Simulation summary

compound  symmetry  case  method  result
Al4 Pt1 Zn1  I422  uniaxial strain ∥ [001]: +0.8%  PBEsol  density of states within about 0.2 eV of the Fermi level 0.350 states/eV per atom
HfCo6Ge4Si2  P-6m2  -  r2SCAN  lattice constant a 4.960 Å; lattice constant c 7.582 Å; density 9.032 g/cm³; mean distance to the nearest neighbour 2.390 Å; shortest distance from Si to its first shell of neighbours 2.360 Å; longest distance from Si to its first shell of neighbours 2.369 Å